Computed values

formula & space group & functional & remark & enthalpy of formation [eV atom⁻¹] \\
\hline
BaSiS3 & C2/m & SevenNet-0+D3(BJ) (machine-learned potential) & - & -1.49 \\
SnCuAsTe & #160 & HSE06 & - & -0.18 \\
CaPdO3 & P6322 & PBEsol & - & -1.59 \\
RbLiSO4 & F-43m & vdW-DF2 & - & -2.02 \\
In4HgAs4Se & #160 & PET-MAD-S 1.6 (machine-learned potential) & - & -0.36 \\
SnPb2SSe2 & P-3m1 & LDA & - & -0.59 \\
Ta2NbAsSb2 & Amm2 & TM & - & -0.31 \\
In3P2Sb & Imm2 & r2SCAN & - & -0.30 \\
Ru7Ir & #225 & HSE06 & doubtful: it includes the strain energy of another functional's geometry & 0.11 \\
Zn5Hg2MgTe8 & #156 & PBEsol & - & -0.37 \\
Pt3P2 & P-4m2 & HSE06 & - & -0.36 \\
PtAg3 & #139 & PBEsol & - & 0.02 \\
beta-magnesium silver antimonide & - & WC & - & -0.23 \\
Rb4H4TeS3 & Cm & LDA & doubtful: it includes the strain energy of another functional's geometry & -0.71 \\
AlInCu2O4 & #12 & r2SCAN & - & -1.75 \\
Ag3ScY & #63 & PBEsol & - & -0.30 \\
TiHgCu2Se2Te2 & #42 & HSE06 & doubtful: it includes the strain energy of another functional's geometry & -0.49 \\
VRh4 & I4/m & PET-OMat-S (machine-learned potential) & - & -0.24 \\
NbTi3C2N2 & #25 & PBEsol & - & -0.85 \\
PtSrBaBr & #11 & optB86b-vdW & doubtful: it includes the strain energy of another functional's geometry & -1.42 \\
GaCd2NaSe3S & #8 & WC & doubtful: it includes the strain energy of another functional's geometry & -0.70 \\
Ir4As4TeSe3 & #146 & vdW-DF2 & - & -0.35 \\
PbLi2GeCl6 & #146 & r2SCAN & - & -1.49 \\
CaTiNi2 & P4/mmm & HSE06 & doubtful: it includes the strain energy of another functional's geometry & -0.18 \\
Mg2Si3 & #58 & TPSS & - & 0.25 \\
AlZn2PdPt2Ti3 & #38 & PBEsol & - & -0.74 \\
AuAs & P-3m1 & PBEsol & - & 0.05 \\
In2Si & #140 & PBEsol & - & 0.20 \\
HgCsSb & #160 & PBEsol & - & -0.34 \\
CuNi2Ru & #187 & HSE06 & doubtful: it includes the strain energy of another functional's geometry & 0.23 \\
CdPbSe2 & #160 & PBEsol & - & -0.41 \\
Al2Hg2CaBa & #164 & SevenNet-l3i5 (machine-learned potential) & - & -0.37 \\